Q: What does DD-PBE0 on HSE06 geometries give for the Si-vacancy pair (Si_As–V_As) in zinc-blende gallium monoarsenide (space group F-43m, cubic) (spin-1/2 center with charge -1 and roughly C1 symmetry) (remark: this charge is never the stable one)?
A: The net spin on all the As atoms is 0.35 electrons, the net spin on all the Ga atoms is 0.65 electrons and the net spin on all the Si atoms is 0.00 electrons.